{"compound": "vanadium occupying one W lattice site in 2H-WSe2 (free-standing monolayer, εxx = εyy = +2%)", "method": "DFT-HSE06", "remark": "a hybrid suits the metal reservoir poorly; a lower bound, as the guest's own compounds aren't counted; not checked against measurements", "ΔEf, neutral charge state, W-rich, V supplied by bcc V [eV]": -0.29, "ΔEf, neutral charge state, Se-rich, V supplied by bcc V [eV]": -2.20}
{"compound": "F_ad on free-standing ML 2H-WS2", "method": "DFT-HSE06", "remark": "not checked against measurements", "formation energy of the neutral defect relative to gas-phase F2 [eV]": -0.18}
{"compound": "Ga on Te's site in free-standing monolayer 2H-MoTe2", "method": "r²SCAN+rVV10", "remark": "not checked against measurements", "neutral formation energy referenced to solid Ga and solid Te [eV]": 2.10}
{"compound": "adatom of Au on free-standing monolayer MoS2 (2H) under 2% biaxial compression", "method": "rev-vdW-DF2", "remark": "not checked against measurements", "zero-charge defect formation energy, bulk fcc gold reservoir [eV]": 2.48}